RPBE-D3//r2SCAN+rVV10 gives O3 adsorbed on bare anatase TiO2(001) (coverage 0.78 per nm², intact) (remark: the real surface's reconstruction is left out; the surface is metastable, as it has a lower form; at best metastable, as a reacted form is lower in r2SCAN+rVV10; a bond of the surface opens) an adsorption energy E$_{ads}$ (negative = exothermic) of -0.67 eV.

r2SCAN on r2SCAN+rVV10 geometries predicts that a surface W atom (bonded to 10 W, and to 2 C and Hf of the adsorbate; 0.3 Å above the adsorbate-free surface's top heavy atom) beside intact adsorbed HfCp(NMe2)3 on uncovered (110) face of tungsten (adsorbate coverage of 0.88 per nm²) (remark: partly dissociated, with a bond stretched by over 18%) has a Bader charge on W in the ground state of 0.33 e and a Q$_{Bader}$ of W (final state, incl. core-hole charge) of -0.27 e.

hybrid DFT (HSE06) gives an extra hydrogen atom in an interstitial position near the boundary between HfO$_2$/SiO$_2$ and the (001) face of Si$_{0.75}$Ge$_{0.25}$ strained to match silicon (1.4 Å into the amorphous SiO2 from interface 4, the lower (001) face of Si0.75Ge0.25 against SiO2, bonded to 1 Si at charge +1, bonded to 1 Si at charge -1) (remark: one site in one model; its rebonding leaves an atom further out short of a bond) a spin-only total magnetic moment of the supercell, charge state -1 of 0.00 μB, a shortest bond distance from the H atom, to a neighbouring Si, charge state -1 of 1.497 Å and a q$_{IAO}$(H), charge state -1 of -0.17 e.

DD-PBE0 on HSE06 geometries gives the point defect Pt$_\text{Ge}$ in rutile GeO$_2$ (charge +1, spin 1/2, about D2h symmetry, nucleus: Ge with 6 O at 1.87 to 1.93 Å, 3.47 Å from the atom with the most spin, mean of 4 alike) (remark: the isotropic part lacks core polarization) a ⁷³Ge isotropic HF parameter a of 0.69 MHz and a ⁷³Ge axial hyperfine parameter b (defined by A∥ = a + 2b) of -0.03 MHz.

hybrid DFT (HSE06) predicts that Ca$_\text{Al}$–Be$_\text{Al}$ in w-AlN (charge-state-specific ground-state geometry) (remark: the pair may not be bound; not checked against measurements) has a min eig(P$_{ij}$), elastic dipole tensor, q = -2, E$_F$ − E$_{VBM}$ = 0 (positive for expansion) of -3.0 eV, an intermediate principal value of the elastic dipole tensor (positive = expansive) for charge state -2, Fermi level at the VBM of 20.6 eV and a P$_1$ in the -2 charge state for E$_F$ = E$_v$ (elastic dipole principal values ordered P$_1$ ≥ P$_2$ ≥ P$_3$, positive for dilatation of the crystal) of 20.6 eV.

LC-ωPBE-D3(BJ)/SMD//B3LYP-D4 gives the Si–Si bond-breaking reaction of OH⁻ with SiH$_3$-SiH$_3$, a cluster model for silicon, in water (2 added explicit waters, c(etchant) = 1 mol/L, along the associative path) (remark: this method missed its lab check) a Gibbs free energy of activation ΔG‡ at 25 °C for the greatest climb from the reactants or any previously reached minimum of 42.1 kJ mol⁻¹ and a common logarithm of the transition-state theory (TST) rate per bond per second in 1 molar etchant at 25 °C of 5.4.

ωB97M-V/SMD//B3LYP-D4 predicts that the aqueous cleavage of the In-P bond of In(OH)2(H2O)-PH2 (a cluster model of InP) by HBr (3 further explicit waters, etchant at 1 mol/L, its parts already together, a path on which the metal first binds the new group) (remark: this method missed its lab check; the metal has fewer neighbors than in many solids, so may react far more easily than its film; the metal may hold too few waters; ωB97M-V's barriers on metals are below measured ones) has a Gibbs free energy of activation ΔG‡ at 25 °C for the greatest climb from the reactants or any previously reached minimum of 95.6 kJ mol⁻¹ and a log10 of the reaction rate per bond in 1/s from the Eyring equation at 25 °C with the preassociated etchant complex at 1 M of -4.0.

r2SCAN with half a core hole gives an O atom (of a hydroxyl; neighbours Zn at 1.98 Å (which has 4 O), Zn at 2.15 Å (5 O), In at 2.33 Å (6 O); H at 0.983 Å; 0.98 Å from the defect) at interstitial H (charge +1; as a hydroxyl; nearest metals Zn at 2.4 Å, Zn at 2.4 Å, Zn at 2.5 Å, In at 2.8 Å and Ga at 2.8 Å) in amorphous indium gallium zinc oxide with an atomic ratio of In:Ga:Zn = 1:3:6 (broadening of 1 eV, energy axis shifted so the ZnO peak matches experiment) (remark: such values missed their lab check; a learned potential made the glass; includes a lasting rearrangement of the glass) an O K-edge absorption threshold (taken at a cross-section of 0.25 Mb) of 533.71 eV, a spectral centroid E$_c$ of the oxygen K-edge absorption in the range 528 to 548 eV of 539.90 eV, an O K-edge XANES peak energy (peak 1 of 2) of 535.6 eV and an absorption peak position E$_{peak}$ at the O K edge (peak 2 of 2) of 539.5 eV.

transition-state theory on r2SCAN+rVV10 gives an isolated Cr adatom at the B-type step (triangular microfacet) on Ag(111) (remark: this method missed its lab check on barriers) a hopping rate per path along the step edge, at its foot, at 25 °C of 1.1e+08 s⁻¹, a hopping rate per path along the step edge, at its foot, at 100 °C of 8.1e+08 s⁻¹, a hopping rate per path along the step edge, at its foot, at 250 °C of 7.6e+09 s⁻¹ and a hopping rate per path along the step edge, at its foot, at 400 °C of 2.6e+10 s⁻¹.

PBEsol ΔSCF on HSE06 geometries gives a Si atom (bonded to 3 O at 1.62 to 1.63 Å and 1 Si at 2.55 Å; 1.3 Å from the defect's centre; 5.3 Å into the amorphous SiO2 from the other interface) at an O vacancy (charge 0; 5.5 Å into the amorphous SiO2 from the interface) in a stack of SiO2 on Si(110) (remark: atoms' shifts narrowly missed their lab check; one small model of the interface; the frozen core made Si's shifts 12% too large in test molecules) a ΔE$_B$(Si 2p) relative to the same atom in the defect-free system of -0.54 eV, an initial-state Si 2p binding energy shift relative to the same atom in the defect-free structure of 0.04 eV and a Si 2p chemical shift due to final-state effects, relative to the same atom in the defect-free system of -0.58 eV.

rev-vdW-DF2 predicts that the reaction Si2H6* → 2 SiH3* on Si-terminated CoSi2(111) precovered with 3.4 (EtCp) per nm² (1.49 nm² cell) (remark: the layer has a lower arrangement that the search missed; DFT didn't follow the whole path) has a d(Si–Si) at the saddle point for the bond being cleaved of 2.57 Å, a magnitude of the TS imaginary frequency with the slab atoms held fixed of 216 cm^-1, a transition-state net Bader charge of the adsorbate of -0.07 e and a ZPE correction to the forward barrier of 0.02 eV.

r2SCAN+rVV10 predicts that the band of the rock of CH3 bonded to C (the 3rd highest in wavenumber of 4 such; 2 modes per cell) at the reacting site after the step ZnEt2 → ZnEt* + Et* on bare Ru(0001) (1.0 nm² cell) (remark: not checked against measurements; the product may have lower forms) has an IR intensity per cell from the dynamic dipole normal to the surface of 0.1 km/mol.